Calculated properties

formula & space group & method & remark & largest spin moment on one atom [μB] \\
\hline
AlRuVTa & No. 216 & OFR2 & doubtful: the moment doesn't fit the electron count, so bands are partly filled on this k-mesh & 2.203 \\